DFT results

| Formula | Space group | Functional | Energy of formation [eV per atom] |
|---|---|---|---|
| Hf3Si | I4/mmm | DFT (PBEsol) | -0.31 |
| PtPdTe3S | P3m1 | rev-vdW-DF2 | -0.29 |